Computed values

amorphous InGaZnO4, Ga atom (bonded to 5 O at 1.87 to 1.99 Å), defect-free, quenched sample 2
functional: r2SCAN
remark: such values missed their lab check; a learned potential made the glass
⁷¹Ga NMR quadrupolar coupling parameter C_Q: 10.5 MHz
EFG asymmetry parameter η: 0.75